- V3Mo3Sn2 (R32), neutral antisite Mo on the Sn sublattice, supercell of 32 atoms: r2SCAN meta-GGA average outward relaxation of the first-neighbor shell around the defect -0.045 angstrom, maximum displacement of a host atom from its unrelaxed position 0.080 angstrom
- Hf4Nb2Al3C3 (C2/c), neutral C-on-Al antisite (site 1 of 2), 24-atom cell: r2SCAN meta-GGA average outward relaxation of the first-neighbor shell around the defect -0.050 angstrom, maximum displacement of a host atom from its unrelaxed position 0.175 angstrom